BaSrMo2O6 in P4/mmm | PBEsol | length of lattice vector a: 3.988 Å | unit-cell parameter c: 7.972 Å | density: 6.716 g/cm^3 | mean nearest-neighbour distance: 2.149 Å | shortest bond length from Mo to its first coordination sphere: 1.963 Å | longest Mo bond length in the first coordination shell: 2.023 Å
NbMoCN in P3m1, +1% uniaxial strain along [1-100] | PBEsol | length of lattice vector a: 2.924 Å | unit-cell parameter c: 5.738 Å | density: 8.456 g/cm^3 | mean nearest-neighbour distance: 2.191 Å | shortest bond length from Nb to its first coordination sphere: 2.216 Å | longest Nb bond length in the first coordination shell: 2.249 Å
In2GaS3 (indium gallium sulfide) in Immm | PET-MAD-S 1.6 (machine-learned potential) | B0: 47 GPa
Ga3Sb2As in P3m1 | r2SCAN+D3(BJ) | DOS near EF (about ±0.2 eV): 0.020 states/eV per atom
AgCuCl2 in P3m1 | GFN1-xTB (tight binding) (remark: without LO-TO splitting) | ω_max(Γ): 261 cm⁻¹
CaMn2Se4 (calcium manganese selenide) in Fd-3m | r2SCAN | total magnetic moment per atom: 1.14 μB/atom
scandium tantalate in P-4m2, P = 2.5 GPa | PBE (remark: doubtful) | electron band mass: 0.67 m_0
ScAlO3 in Cm, +0.75% biaxial strain in the (100) plane | PET-OMat-S+D3(BJ) (machine-learned potential) | strain energy Es: 0.799 meV per atom | average in-plane normal stress (+ tensile, − compressive): 1.537 GPa
In5Sb3As2 in I-4m2, -0.75% (001) biaxial strain | PET-OMat-S (machine-learned potential) | strain energy Es: 0.696 meV per atom | average in-plane normal stress (+ tensile, − compressive): -0.444 GPa
B1 indium arsenide, -0.8% (111) biaxial strain | LDA | computed band-gap energy: 0.00 eV; vs experiment: unstrained InAs (phase not stated): band gap = 0.36 eV (direct, approximate value)
Sn5S9Se, sheet | PBE | computed Eg^dir: 1.202 eV
InAl2AsSb2 in Cm | HSEsol | computed band-gap energy: 1.24 eV
TeMoO6 in P4/mbm | LDA | computed band-gap energy: 0.27 eV
PdInSi (palladium indium silicide) in I4mm, at the lattice parameters of AuInSi | revPBE | DOS near EF (about ±0.2 eV): 0.469 states/eV per atom | average Fermi velocity: 8.470 10⁵ m/s
PbSrHfTiO6 in F-43m, at the lattice parameters of PbSrHfZrO6 | LAK | computed Eg^dir: 2.965 eV
WMoTe4 in P21/m | PBE+D3(BJ) | DOS near EF (about ±0.4 eV): 0.333 states/eV per atom
AgCu5Sn2 in Pm, +1.5% uniaxial strain along [100] | PET-OMAD-S (machine-learned potential) | strain energy Es: 0.669 meV per atom | uniaxial stress (tension positive): 0.973 GPa
Ru-Ga compound Ru3Ga4 in C2/m | PBEsol | shortest bond length from Ga to its first coordination sphere: 2.520 Å | longest Ga bond length in the first coordination shell: 2.905 Å
CuPt-ordered GaAlAs2, -0.75% axial strain in the [0001] direction | r2SCAN | atomic volume: 22.7 Å3/atom
PbSn4S5 (lead tin sulfide) in I4/mmm, +1.5% (001) biaxial strain | r2SCAN | atomic volume: 25.5 Å3/atom
CuTe2Br, freestanding sheet, at the lattice parameters of CuTe2Cl | HSE06 | computed Eg^dir: 2.102 eV
Ni-Cu compound NiCu in P-3m1 | PBE | computed band-gap energy: 0.00 eV
LaAl2BO6 in R32 | MACE-MPA-0 (machine-learned potential) (remark: without LO-TO splitting) | ω_max(Γ): 890 cm⁻¹
Zr-Rh-Al-Pb compound Zr2Rh4AlPb in R-3m | rVV10 | atomic volume: 17.5 Å3/atom